Simulation summary

yttrium nickel arsenide Y2NiAs2 (space group P6_3/mmc, No. 194), (10-13)-oriented surface, no spin by DFT-r2SCAN => surface energy γ 1.3 J/m²
MnZn2 (space group I4/mmm), (105) surface by DFT-r2SCAN => surface energy γ 1.2 J/m²
sodium cadmium arsenide NaCdAs (space group P4/nmm, No. 129), (001)-oriented surface by DFT-r2SCAN => surface energy γ 0.3 J/m²
yttrium cobalt carbide YCoC (space group P4_2/mmc, No. 131), (101)-oriented surface by DFT-PBEsol => surface energy γ 1.9 J/m²
hafnium platinum carbide Hf3PtC2 (space group Cmcm, No. 63), (010)-oriented surface by DFT-r2SCAN => surface energy γ 1.7 J/m²
LiMnAl2 intermetallic (space group Fm-3m, No. 225), (100)-oriented surface by DFT-r2SCAN => surface energy γ 1.4 J/m²
Cr2UO6 (space group P-31m), (11-20) surface by DFT-r2SCAN => surface energy γ 1.5 J/m²
Co2Fe4O9 (space group P-3c1), (0001) surface by DFT-r2SCAN => surface energy γ 1.0 J/m²
Ni12Be5AlSi6 (space group P3), (10-12) surface, no spin by DFT-r2SCAN => surface energy γ 2.2 J/m²
Al2W3N6 (space group Cm), (11-2) surface by DFT-r2SCAN (remark: may be polar) => surface energy γ 2.8 J/m²
Cd3SeS2(01-13) slab (space group P-3m1, No. 164) by r2SCAN+rVV10 => surface energy γ 0.6 J/m²
Cs8CrO5(N3)3F(11-1) slab (space group P1, No. 1), no spin by r2SCAN+rVV10 (remark: perhaps lowered by a distortion) => surface energy γ 0.3 J/m²